First-principles data

[LDA on PBEsol geometries] Ni3Al in Pm-3m, randomly placed interstitial O atoms, 12.0 per 100 lattice sites, begun with parallel moments (remark: any ferromagnetism of this host is weak, and may not be real): DOS at EF = 1.1 states/(eV atom)
[spin-polarized r2SCAN+rVV10 on geometries relaxed without spin] wurtzite Al0.67Sc0.33N(0001) capacitor with short-circuited Pt(111) electrodes, 8 cation planes thick, ordered alloy with zigzag chains of the rarer cation, fcc Pt strained to fit the film, abrupt single-domain model, polarized from bottom to top, with one added H atom in the layer of cation plane 5 from the bottom, one per 55 Å², neutral cell (remark: not checked against measurements): uncorrected E_form of the added H (reference H2, 0 K) = 0.53 eV
[LDA on r2SCAN+rVV10 geometries] substrate-free (0001) slab of 4 cation planes cut from hexagonal La2O3 (space group P-3m1), 2×2, each face 1 × (O → 2 F) per 53 Å² cell, cell for indices 3.9 × 3.9 × 6.1 Å (remark: not checked against measurements; it may have no barrier to the lower form; only metastable): surface energy σ (mean of both faces, relative to the crystal and free HF and H2O at 0 K) = 0.21 J/m2, energy relative to the bulk hexagonal (P-3m1) phase and free HF and H2O at 0 K = 87.1 meV per cation, reaction energy relative to the bare film per O replaced by 2 F, consuming HF and releasing H2O (negative if favorable) = -2.527 eV, absolute difference in E_vac between the top and bottom surfaces = 0.06 eV
[r2SCAN with a full core hole] low-density amorphous InGaZnO4 (5.24 g/cm³), O atom (neighbours Ga at 1.81 Å (which has 4 O), Zn at 1.90 Å (4 O), Zn at 1.95 Å (4 O)), quenched structure 6, no defects, broadening of 1 eV, energy axis shifted so the ZnO peak matches experiment (remark: such values missed their lab check; a learned potential made the glass): leading-edge position of the O K-edge XAS at σ_abs = 0.25 Mb = 532.16 eV, O K-edge XAS intensity-weighted average energy (IWAE, 528–548 eV) = 538.73 eV, O K-edge XAS peak position (1st of 3 peaks) = 534.6 eV, photon energy of O K-edge absorption peak 2 of 3 = 539.9 eV, O K-edge XANES peak position (peak 3 of 3) = 542.4 eV
[r2SCAN on PBEsol geometries] tungsten in Im-3m, #229, random substitution of tungsten by arsenic, defect-to-lattice-site ratio 3.0:100: DOS at EF = 0.40 states/(eV atom)
[PBEsol ΔSCF on r2SCAN geometries] diamond-cubic germanium, P_Ge-S_Ge associate, at the measured lattice, charge +1, atom: S with 3 Ge at 2.37 Å, part of the defect (remark: such values missed their lab check, which had only other elements; one k-point can split like atoms by about 0.3 eV; less sure, as charge may have moved towards the hole): S 2p XPS chemical shift vs. S on the Ge site (q = 0) = 0.19 eV
[DFT (r2SCAN)] Ni solute at a symmetric Σ11 (332)/[1-10] tilt boundary in BCC Mo, solute in place of Mo, solute density per area 1.07 nm⁻²: minimum Ni–Mo separation = 2.48 angstrom, q_Bader(Ni solute) = -0.68 e, expansion normal to the boundary relative to the clean boundary = -0.07 angstrom
[hybrid DFT (HSE06)] Si vacancy near the interface of a SiO2 layer on 4H-SiC(11-20), at a depth of 5.3 Å in the 4H-SiC from interface 1, site bound to 4 C (remark: one site in one model; this method missed its lab check): optical transition level for charge -1 → -2 above EV of 4H-SiC = 2.76 eV, Franck-Condon relaxation energy in charge state -2 after the vertical transition from -1 = 0.36 eV, optical transition level for charge -2 → -1 above EV of 4H-SiC = 2.05 eV, Franck-Condon relaxation energy in charge state -1 after the vertical transition from -2 = 0.35 eV, ΔQ = (Σ mi ΔR_i²)^½ between charge states -1 and -2 = 0.9 amu^½ Å
[DFT (r2SCAN)] amorphous In-Ga-Zn oxide (In:Ga:Zn = 1:4:1), O atom (bonded to 3 Ga; 3.08 Å from the defect) at interstitial H (charge -1; as H on metal; nearest metals Zn at 1.6 Å, Ga at 1.8 Å, Ga at 2.4 Å, Ga at 2.8 Å and Ga at 2.9 Å) (remark: not checked against measurements; a learned potential made the glass; usually not the lowest form at this charge; includes a lasting rearrangement of the glass; without the cell's charged background, about 0.2 eV higher per unit of positive charge; with the core hole its sign may differ): initial-state O 1s binding energy relative to the average for oxygen in the defect-free film = 0.29 eV, change in the atom's initial-state O 1s binding energy on introducing the defect = 0.30 eV
[rev-vdW-DF2] bilayer of H-MoSeTe (Se-Mo-Te from the bottom) in AbA AcA stacking, sites labeled bottom to top, uppercase for anions and lowercase for cations (remark: not checked against measurements; sensitive to the choice of valence shells): energy relative to AbA BaB stacking = 87.99 meV per unit cell, d_int (distance between the layers' facing atomic planes) = 3.907 angstrom
[r2SCAN+rVV10//rev-vdW-DF2] NH-precovered Ru(0001) (7.5 NH per nm²) with adsorbed Ru(CO)5, lateral cell area: 1.59 nm² (remark: the same calculation in rev-vdW-DF2 missed its lab check on clean surfaces; a ligand is bound by another atom than usual; an adsorbed state may be short-lived; it may split as it lands; the layer has a lower arrangement that the search missed): energy of adsorption (negative = exothermic) = -5.00 eV, adsorption energy penalty vs. the clean surface (positive = weaker binding) = 0.32 eV
[rev-vdW-DF2] elementary step CH3OH* → CH2OH* + H* on Cl-covered Rh(211) with 5.6 preadsorbed Cl atoms per nm², lateral cell area: 1.07 nm² (remark: not checked against measurements): reaction energy at infinite separation of the adsorbed species = 0.21 eV
[DFT (PBEsol)] wz-AlN:Sr,Ge with 12.5% Sr and 12.5% Ge as percentages of all cation sites, cell relaxed to zero stress, single Al36Sr6Ge6N48 SQS, all units switched together via the layered hexagonal phase (remark: not checked against measurements): energy barrier for polarization reversal = 291.5 meV per formula unit, total energy change on polarization reversal with the dopant configuration frozen = -11.0 meV per formula unit, ½ΔP on switching, c-axis component = 126.2 μC/cm2
[TASK on r2SCAN geometries] rutile GeO2 (P42/mnm) with Cl on 1.04% of the O sites (7.5×10²⁰ cm⁻³), periodic array of neutral dopants, at the undoped r2SCAN lattice, no spin-orbit coupling (remark: not checked against measurements): Fermi level position above the CBM = 0.811 eV
[r2SCAN (VASP)] silicon carbide in P63mc, #186, He interstitial at SF(4,1) on (0001), 4H polytype, Zhdanov symbol read towards the Si-terminated face, charge state q = 0 (remark: not checked against measurements): segregation energy E_fault − E_bulk for the lowest site near the fault's middle = -0.009 eV
[RPBE on r2SCAN geometries] vanadium mononitride in P-6m2, #187, Ga diffusion by exchange with a vacancy, substituting for N, as a complex with a vacant N site (remark: the same calculation in r2SCAN missed its lab check; a structure wasn't relaxed in its final electronic state; an upper bound): activation energy for diffusion with a frozen-in vacancy concentration = 2.56 eV